We ran a mean-field microkinetic model on r2SCAN+rVV10//rev-vdW-DF2 (worse than guessing on published processes) on thermal ALD of CoSi2 on Co/Si-terminated CoSi2(110) from Co(Me-amd)2, then SiH4 (doses: 10 Pa for 2 s then 100 Pa for 10 s, with 5 s purges, Me-amd: N,N'-dimethylacetamidinate) (remark: this model missed its lab check; the model has no sink for the precursor's carbon, so any that stays limits growth; the precursor may be bound too weakly, as this method favours another spin; no growth of CoSi2, with solid SiC favoured; that may be false, as this functional puts deposition too far uphill) and found that its net growth per cycle (GPC) of Co at 300 °C is 0.00 atoms/nm² and its net growth per cycle (GPC) of Si at 300 °C is 0.00 atoms/nm².